Calculated properties

DFT (r2SCAN) gives Co2Ni2H in P-3m1 a net spin moment of 0.99 μ_B/atom.

DFT (r2SCAN) gives La5ScSb3 in I4/mmm a density of 6.45 g/cm3, a ΔE vs. competing phases of 4 meV per atom, a cohesive energy (E_coh) of 4.54 eV per atom and an electronic DOS g(EF) of 0.89 per eV per atom.

hybrid DFT (HSE06) gives Be2(BO3)(HF2) in R32 a net spin moment of 0.00 μ_B/atom.

G0W0 with spin-orbit coupling gives KBi2O3I in P6mm a calculated energy gap of 4.52 eV.